Task: estimate the r²SCAN ΔSCF result for an In atom (with a share of the trapped electrons; neighbours O at 2.11, 2.11, 2.35 and 2.43 Å; nearest metal Ga at 2.74 Å; 2.82 Å from the defect) at interstitial H (charge -1; as a hydroxyl; nearest metals In at 2.5 Å, In at 2.7 Å, Zn at 2.7 Å, In at 2.8 Å and Ga at 3.0 Å) in amorphous oxide with a metal composition of In:Ga:Zn = 2:1:1 (remark: not checked against measurements; a learned potential made the glass; metals trap two of the electrons, and in HSE06 such forms are almost never as stable as charge +1; includes a lasting rearrangement of the glass; without the cell's charged background, about 0.2 eV higher per unit of positive charge).
Answer: EB(In 3d) − ⟨EB(In 3d, defect-free film)⟩ 0.03 eV

Task: estimate the r²SCAN+rVV10 result for acetic acid adsorbed on a-Al2O3 with an OH site density of 7.2 sites/nm² (cell footprint 1.11 nm²) (remark: includes a surface proton's move; one patch of a glass that a learned potential made; the slab has a lower form).
Answer: nearest-neighbor distance from the molecule's O to surface Al 1.88 Å, nearest-neighbor distance from the molecule's H to surface O 1.40 Å, maximum adsorption-induced O–H bond stretching in the molecule 12 % and total Bader charge of the adsorbed molecule -0.08 e

Task: estimate the PBEsol + Landauer transport result for the fcc Cu(111)/hcp Ru(0001) interface with 2.7 O atoms/nm² (sequence from the lowest layer up, 13:12 near-coincidence of surface cells, strains within 1.4%, 16° rotation between one crystal's close-packed rows and the next's) (remark: the same calculation in r2SCAN missed its lab check on sharp joins of pure metals; an idealized interface; a lower structure may exist).
Answer: specific resistance 0.957 fΩ m², mean electron reflectance for upward incidence from the lower Cu 46.9 %, mean reflection coefficient for electrons arriving from the top Ru layer 65.7 % and G/A (Landauer) 0.5887 ×10¹⁵ S/m²

Task: estimate the ωB97M-V//r²SCAN+rVV10 result for the reaction O-[C5H15N2Si]* + Ru(EtCp)2 → O-Ru(EtCp)* + [C5H15N2Si]EtCp (Ru(EtCp)2 = bis(ethylcyclopentadienyl)ruthenium) at a full inhibitor layer of tris(dimethylamino)(methyl)silane (bound by SiMe(NMe2)3 + H* → SiC5H15N2* + C2H7N; 1.4 per nm²) on a-SiO2 with an OH site density of 4.1 sites/nm² (cell footprint 1.45 nm²) (remark: not checked against measurements; from a constrained structure, not a true saddle; one patch of a glass that a learned potential made; the slab has a lower form).
Answer: apparent barrier (transition state vs. separated reactants) 4.01 eV and ETS − EIS, with the adsorbed state as initial state (IS) 5.03 eV